CH8BLiN2O (space group C2/c); r²SCAN+rVV10; electron effective mass m* 2.20 m₀
PbPaF7 (space group P21/m); r²SCAN; electron effective mass m* 44.00 m₀
BiNiRhO6 (space group P42nm); r²SCAN+U; electron effective mass m* 2.10 m₀
smithsonite (zinc carbonate); r²SCAN; electron effective mass m* 0.71 m₀
C15H11ClO2 (space group P21); r²SCAN+rVV10; electron effective mass m* 4.50 m₀
Li2SnGeCl6 (space group R3); r²SCAN+rVV10; electron effective mass m* 1.20 m₀
MnMgTeO$_{6}$ (space group P-31c, trigonal); r²SCAN+U; electron effective mass m* 4.20 m₀
CrMgTlF$_{6}$ (space group Ima2, orthorhombic); r²SCAN+U; electron effective mass m* 2.70 m₀